Simulation summary

Q: What does DFT (PBEsol) give for Sn3SiGe2N8 (Cm)?
A: The hole mass (harmonic mean over directions) is 0.769 m_e, the shear modulus (Hill average) is 122.5 GPa, the Young's modulus (Hill average) is 306.0 GPa, the highest zone-centre vibration of the computed cell is 829.7 cm⁻¹, the energy of mixing from Sn3Ge3N8 and Sn3Si3N8 in the Imm2 structure is -9.477 meV/atom and the Poisson's ratio (Hill average) is 0.249.

Q: What does optB88-vdW give for the (11-20) surface of CoPt3 (R-3m) (5.4 Å film)?
A: The net magnetic moment is 0.73 μB per atom.

Q: What does r2SCAN meta-GGA give for the neutral platinum vacancy (site 4 of 5) in WRhPt₁₄ (No. 123) (32-atom cell)?
A: The density of states within about 0.4 eV of the Fermi level is 1.080 states/eV per atom.

Q: What does r2SCAN+rVV10 give for a neutral Rb vacancy in Rb2KOCl (Cmcm) (30-atom cell, from the pure elements) (remark: doubtful: it includes the strain energy of another functional's geometry)?
A: The formation energy is 2.32 eV.

Task: estimate the HSE06 hybrid DFT result for a freestanding sheet of ordered WSe₀.₅Te₁.₅ (No. 8) (4 layers) (remark: doubtful).
Answer: ionization potential 4.16 eV

Task: estimate the DFT (PBEsol) result for a film, in (0001) orientation, of dicobalt triselenide (about 10 Å thick, with Cr for the outermost Co) (remark: doubtful: the cells may differ in a second way, such as a distortion that only some of them made, so their differences needn't come from the stated change).
Answer: mean distance to the nearest neighbour 2.349 Å, height between the outermost atoms 7.936 Å and distance from a replaced site to the nearest atom of the rest of the film 2.426 Å

Task: estimate the r2SCAN meta-GGA result for a neutral hafnium-on-gallium antisite defect in Hf₃Co₃Ga (No. 63) (42-atom cell).
Answer: density of states within about 0.4 eV of the Fermi level 0.756 states/eV per atom

Q: What does r2SCAN meta-GGA give for a (110)-oriented Pt₅Pd₃ surface (No. 123) (3.9 Å film)?
A: The mean distance to the nearest neighbour is 2.688 Å, the distance between the film's outermost nuclei is 2.025 Å and the shortest distance between two atoms is 2.619 Å.